Calculated properties

Formula	Symmetry	Case	Method	Remark	Result
La₂AuZnSi₂	No. 187	Y_La, sublattice concentration 1/8	HSE06	-	DOS near EF (about ±0.4 eV) 0.529 states/eV per atom
Fe₂Co₂Ni	No. 107	-	HSEsol	-	calculated bandgap energy 0.00 eV
YTlSeTe	R3m	Sn substituting for Y, 1 in 7	PBEsol	-	calculated largest energy gap near the Fermi level 0.737 eV; calculated highest occupied to lowest unoccupied eigenvalue gap 0.000 eV
Cu₇Zn₂	-	film with its surfaces parallel to the (101̄0) planes, around 12 Å in thickness	HSE06	-	calculated bandgap energy 0.00 eV
Rb2NaAs	P63/mmc	Te substituting for As, 1 in 8	PBEsol	doubtful	net μ_spin per cell 0.250 μB; maximum spin magnetic moment on a single atom 0.010 μB
RhPd4Ni4	I4/mmm	(100) surface, 7.9 Å film	HSE12	doubtful: the cells may be in different spin or electronic states, so their differences needn't come from the stated change	net magnetic moment μ 0.80 μB per atom
Zr₄NiBi₂	No. 140	(101)-oriented surface, t_film = 9.2 Å	r2SCAN	-	E_surf 1.41 J/m^2
K₅H₄F	No. 71	-	HSE06	-	a-axis length 3.954 Å; lattice parameter b 5.592 Å; cell length c 19.82 Å; calculated density 1.655 g/cc; average nearest-neighbor distance ⟨dNN⟩ 2.768 Å; shortest interatomic distance d_min 2.724 Å